Calculated properties

PBEsol ΔSCF on r²SCAN+rVV10 geometries predicts that a surface Si atom (bonded to 3 N, and to Cl of the adsorbate; 0.4 Å above the adsorbate-free surface's top heavy atom) beside reacted HCl (split into Cl (on Si) and H (on N)) on bare (10-10) β-Si3N4 (adsorbate coverage of 0.76 per nm²) (remark: its lab check passed, but had no case like this; other products may be lower) has a core-level Si 2p3/2 binding energy (from the vacuum level of the adsorbate-free surface, calibrated to one measured line) of 107.94 eV and a core-level Si 2p3/2 binding-energy shift (relative to the substrate's own line) of 0.66 eV.